DFT results

Formula & Symmetry & Method & Remark & Energy of mixing from In6P2As3Sb and Al6P2As3Sb in the Cm structure [meV/atom] \\
\hline
monoclinic Al$_4$As$_3$In$_2$P$_2$Sb & Cm & B3LYP & doubtful: it includes the strain energy of another functional's geometry & 11.04 \\